{"compound": "ScRe2", "space_group": "#194", "method": "r²SCAN", "Drude plasma energy [eV]": 4.3, "r.m.s. band velocity at the Fermi level [×10⁶ m/s]": 0.43, "sum of the spin-up and spin-down DOS at the Fermi energy [per eV per atom]": 0.66, "electron-phonon coupling strength": 0.62, "λ_tr": 0.61, "median phonon energy weighted by α_tr²F(ω)/ω [meV]": 16}
{"compound": "nickel nitride", "space_group": "#182", "method": "r²SCAN", "Drude plasma energy [eV]": 3.0, "r.m.s. band velocity at the Fermi level [×10⁶ m/s]": 0.24, "sum of the spin-up and spin-down DOS at the Fermi energy [per eV per atom]": 0.59, "electron-phonon coupling strength": 0.31, "λ_tr": 0.29, "median phonon energy weighted by α_tr²F(ω)/ω [meV]": 20}
{"compound": "pentamolybdenum trisilicide", "space_group": "#193", "method": "r²SCAN", "Drude plasma energy [eV]": 3.3, "r.m.s. band velocity at the Fermi level [×10⁶ m/s]": 0.29, "sum of the spin-up and spin-down DOS at the Fermi energy [per eV per atom]": 0.74, "electron-phonon coupling strength": 0.64, "λ_tr": 0.66, "median phonon energy weighted by α_tr²F(ω)/ω [meV]": 18}
{"compound": "Zr6AuIn", "space_group": "#200", "method": "PBEsol + spin-orbit coupling", "Drude plasma energy [eV]": 3.3, "r.m.s. band velocity at the Fermi level [×10⁶ m/s]": 0.32, "sum of the spin-up and spin-down DOS at the Fermi energy [per eV per atom]": 0.85, "electron-phonon coupling strength": 0.40, "λ_tr": 0.39, "median phonon energy weighted by α_tr²F(ω)/ω [meV]": 16}